Computed values

Compound, Space group, Theory, Remark, Mixing energy relative to La2PtCu3 and La2PtAg3 in the Pmm2 structure [meV/atom]
Ag1 Cu5 La4 Pt2, "Fmm2, no. 42", HISS, doubtful: the cell and its end members may not have kept one structure, 0.631